- TaPdTe4 (space group Cm): MGGAC density of states within about 0.2 eV of the Fermi energy 0.545 states/eV per atom